DFT results

Crystal	Space group	Theory	Mean Sc-site bond distance (CN = 7) [angstrom]
HfScTi2Si4 (hafnium scandium titanium silicide)	Pm, #6	PBEsol	2.740
ScNbO4 (scandium niobium oxide)	P21, #4	PBEsol	2.154
ScTaO4 (scandium tantalum oxide)	P21, #4	PBEsol	2.153